First-principles data

Crystal  Space group  Method  Harmonic average of the effective mass of holes over crystal directions [mₑ]
Cd2UO5  C2/c, no. 15  DFT (PBEsol)  2.211